First-principles data

monoclinic BeMgCd2TeSe3 (Cm) was studied in AM05, where its mean atomic volume equals 26.2 Å3/atom.
NS2 (Im-3) was studied in r²SCAN+D3(BJ), where its mean atomic volume equals 20.7 Å3/atom.
tetragonal TiPt2Ni (I-4m2) was studied in N12, where its mean atomic volume equals 13.8 Å3/atom.
Within r²SCAN+D3(BJ), monoclinic BiInSb2Te6 (Cm) is found to have a mean atomic volume of 33.0 Å3/atom.
In4NP2Sb (P3m1) was studied in PET-OMat-S (machine-learned potential), where its mean atomic volume equals 25.8 Å3/atom.
tetragonal InGa2P2As (I-4m2) (at a pressure of 1 GPa) was studied in PBEsol, where its mean atomic volume equals 22.3 Å3/atom.
tetragonal ordered RbBa0.5Sr0.5Sb (P-4m2) was studied in HSE06, where its mean atomic volume equals 47.5 Å3/atom.
monoclinic ordered Mg0.5Cd0.5S0.25Te0.75 (Cm) was studied in r2SCAN, where its mean atomic volume equals 31.6 Å3/atom.